{"formula": "cubic Mg₂Si (111) surface", "case": "7.3 Å thick film", "xc": "HSE06@PBE", "ionization energy [eV]": 3.7}
{"formula": "hexagonal La₂O₃ (0001) surface", "sg": "No. 164", "case": "18.5 Å thick film", "xc": "PBE+D3(BJ)", "ionization energy [eV]": 5.5}
{"formula": "monoclinic ThTe₂I₂", "sg": "No. 12", "case": "nanosheet, layer number N = 1", "xc": "HSE06 hybrid DFT", "ionization energy [eV]": 6.0}
{"formula": "InGaSe2", "sg": "P3m1", "case": "sheet, 2 layers", "xc": "PBEsol+D3", "remark": "doubtful", "ionization energy [eV]": 5.4}
{"formula": "monoclinic AlInGaN₃ (100) surface", "sg": "No. 12", "case": "7.5 Å thick film", "xc": "GGA-PBEsol", "ionization energy [eV]": 6.3}
{"formula": "LiF", "sg": "Fm-3m", "case": "(001) surface, 17.6 Å film", "experiment": "LiF (Fm-3m): ionisation energy 12.3 eV (approximate; called work function, vacuum level to valence band top)", "xc": "DFT-LDA", "ionization energy [eV]": 8.0}
{"formula": "monoclinic ordered In₀.₂Ga₀.₄Al₀.₄As (010) surface", "sg": "No. 8", "case": "4.1 Å thick film", "xc": "r2SCAN meta-GGA", "ionization energy [eV]": 5.6}
{"formula": "orthorhombic TiAg₂BaS₄ (010) surface", "sg": "No. 23", "case": "10.5 Å thick film", "xc": "DFT-LDA", "ionization energy [eV]": 5.6}